DFT results

According to GGA-PBEsol, a neutral vacant C site (Va_C) (next to 2 Hf and 4 Ti) in tetragonal Hf2TiC3 in I4/mmm (simulation box of 30 atoms) has an electronic density of states near the Fermi level (within about 0.4 eV) of 0.212 states/eV per atom.
According to GGA-PBE, trigonal YTiCdSi2 in P3m1 has an electronic density of states near the Fermi level (within about 0.4 eV) of 0.529 states/eV per atom.
At the GGA-PBE level, a Ti dopant on a Zr site (Ti_Zr) in rhombohedral Hf2ZrN2 in R-3m (x_Ti = 25%) shows an electronic density of states near the Fermi level (within about 0.4 eV) of 0.456 states/eV per atom.
According to SCAN, tetragonal LiFeP in P4/nmm (remark: doubtful) has an electronic density of states near the Fermi level (within about 0.4 eV) of 0.455 states/eV per atom.